First-principles data

| Crystal | Symmetry | Theory | Volume [Å³ per atom] |
|---|---|---|---|
| KNiRhF6 | No. 74 | r2SCAN+U | 14.9 |
| Tl2HgBr2 | P21/m | r2SCAN+rVV10 | 33.4 |
| MgZrPd2Cu2Al2 | No. 115 | r2SCAN | 15.3 |
| CeP2O7 | No. 19 | r2SCAN | 16.5 |
| CrFe2Pd8 | No. 12 | r2SCAN | 14.5 |
| Dy3Si2O6Cl5 | No. 12 | r2SCAN | 19.3 |
| La2Ni4Ga3Sn | No. 115 | r2SCAN | 18.1 |
| CaBiO3 | P21/c | r2SCAN | 14.4 |
| RbNaAuH3 | No. 194 | r2SCAN | 18.1 |
| K4BaPu3O12 | No. 229 | r2SCAN | 16.6 |
| Rb2PaI2Cl4 | No. 139 | r2SCAN+rVV10 | 36.2 |
| FeHf2F11 | No. 72 | r2SCAN+U | 13.4 |
| MgSn5Te6 | No. 12 | r2SCAN+rVV10 | 30.9 |
| La2Ni6ZnGe | No. 12 | r2SCAN | 16.7 |
| C17H17NO | P21 | r2SCAN+rVV10 | 9.0 |
| CuCrZrSe4 | No. 74 | r2SCAN | 21.9 |
| Mg5Ag6Sn | No. 65 | r2SCAN | 18.4 |
| Sr3LaBi4Cu2O12 | No. 1 | r2SCAN+rVV10 | 15.6 |
| Cu2SnCl6 | No. 146 | r2SCAN+rVV10 | 22.7 |
| Ag5TeSe6 | C2/m | r2SCAN | 21.8 |
| Ag4BrCl6 | No. 8 | r2SCAN+rVV10 | 25.2 |
| SrPdAuAs2 | P4/nmm | r2SCAN | 20.9 |
| CaMnGa3 | No. 119 | r2SCAN | 19.3 |
| FeNi2Pd5 | No. 55 | r2SCAN | 13.7 |